DFT results

At the r2SCAN meta-GGA level, a neutral O vacancy (next to 2 B) in SrBPO5 (P3121) (24-atom cell, from the pure elements) shows an E$_{form}$ of 6.49 eV.
At the r²SCAN+SOC level, a neutral missing Ag atom (v$_{Ag}$) in Au$_{7}$Ag$_{2}$ (No. 162) (27-atom supercell, Au-rich conditions) (remark: doubtful: it includes the strain energy of another functional's geometry) shows an E$_{form}$ of 0.59 eV.
At the r²SCAN+D3(BJ) level, a neutral missing Ga atom (v$_{Ga}$) in CsGaSe$_{2}$ (No. 15) (32-atom host supercell, chemical potentials taken from the elemental phases) shows an E$_{form}$ of 3.93 eV.
At the DFT (PBEsol) level, neutral Xe at an interstitial site (Xe$_{i}$) in Sr$_{2}$Cu$_{4}$GaSn$_{3}$ (No. 115) (30-atom host supercell, chemical potentials taken from the elemental phases) shows an E$_{form}$ of 4.97 eV.